DFT results

[LDA] monoclinic SnGe2CSi8 (Cm, no. 8) (remark: doubtful: it includes the strain energy of another functional's geometry): mixing energy relative to SnGe3Si8 and SnC3Si8 in the P1 structure = 90.48 meV/atom
[PBE] Fe2CoPd (P4/mmm), (110) surface, 7.8 Å film: surface energy σ = 1.99 J/m²
[PET-OMAD-S (machine-learned potential)] monoclinic TiTaGeSi3 (C2, no. 5): cell volume per atom = 14.5 Å³ per atom
[PBE0@PBE] HInO2 (Pmn21), (100) surface, 5.0 Å film: E_vac − E_CBM = 3.98 eV